First-principles data

the aqueous equilibrium [Zn(H2O)6]²⁺ + Cl⁻ ⇌ [ZnCl(H2O)5]⁺ + H2O; PBE0-D3(BJ)/SMD//B3LYP-D4 with 12 explicit outer waters (remark: the same calculation in ωB97M-V/SMD missed its lab check; the method's mean absolute error on like measurements is 2.2 log units); log stability constant (log₁₀ K) at 25 °C 1.0
LiPtGa2 (Fm-3m); r²SCAN + Boltzmann transport (remark: this method missed its lab check); carrier mean free path of the electrons at 295 K, as the ρλ product over the electron-phonon resistivity 10.4 nm; current-weighted electron mean free path at 295 K 11.0 nm
single N dopant replacing a host atom 4.2 Å under the Ru(0001) surface, N relaxes off the site; rev-vdW-DF2; vertical position of N above the clean surface's outermost atoms -5.10 angstrom; displacement Δr of N from its nominal lattice site 1.74 angstrom; closest nitrogen–ruthenium contact distance 1.97 angstrom; partial charge on N from Bader analysis -0.94 e; maximum relaxation distance of any host atom 0.13 angstrom
clean W(110) surface, reaction [C4H7O]* + Mo(PhEt)2 → [C4H7O]Mo(PhEt)* + PhEt (Mo(PhEt)2 = bis(ethylbenzene)molybdenum) at a full inhibitor layer of butanal (bound by butanal → C4H7O* + ½ H2; 4.0 per nm²), 1.48 nm² cell; optB88-vdW//r²SCAN+rVV10 (remark: not checked against measurements); reaction energy from the separated reactants to the adsorbed products 0.37 eV
H–Si bond cleavage in adsorbed SiH on Co(0001), leaving H* and Si*; r²SCAN+rVV10//rev-vdW-DF2 (remark: not checked against measurements); surface reaction energy ΔE, each adsorbate in its own cell -0.10 eV
ZnInGaO4 (R3m), Na on In's site, ordered model, charge -2, no free-carrier scattering, averaged over directions; HSE06 (partly with r²SCAN force constants) + T-matrix and Boltzmann transport (remark: the same calculation in r2SCAN missed its lab check on dopants that give free carriers; the defect's scattering is probably a little low; the change in the bonds probably reaches beyond the atoms calculated; the real, disordered material conducts heat much less well); threshold defect concentration (10% decrease in lattice thermal conductivity κ_lat, 300 K) 5.9e+19 cm^-3; threshold defect concentration (50% decrease in lattice thermal conductivity κ_lat, 300 K) 9.1e+20 cm^-3
bare (100)-oriented Si surface reconstructed into a p(2×2) pattern of tilted dimers, reaction SiH3Cl → SiH3* + Cl*, 1.18 nm² cell, gas at 10 Pa; transition-state theory on HSE06-D3(BJ)//r²SCAN+rVV10 (remark: r2SCAN+rVV10 missed its lab check on sticking probabilities; a lower path may exist; with estimated vibrations); base-10 logarithm of the per-site net rate in s⁻¹ at 150 °C, assuming no competing reactions 4.4; base-10 logarithm of the per-site net rate in s⁻¹ at 250 °C, assuming no competing reactions 4.1; base-10 logarithm of the per-site net rate in s⁻¹ at 350 °C, assuming no competing reactions 3.7; base-10 logarithm of the per-site net rate in s⁻¹ at 450 °C, assuming no competing reactions 3.3
amorphous In-Ga-Zn oxide (In:Ga:Zn = 2:1:1), Ga atom (bonded to 4 O; 2.34 Å from the defect) at interstitial H (charge -1; as a hydroxyl; nearest metals Ga at 2.3 Å, Ga at 2.4 Å, Zn at 2.6 Å, Zn at 2.6 Å and Zn at 2.6 Å); LAK on r²SCAN geometries (remark: such values missed their lab check; a learned potential made the glass; it may ionize in a larger cell; metals trap two of the electrons, and in HSE06 such forms are almost never as stable as charge +1); C_Q(⁷¹Ga) 20.5 MHz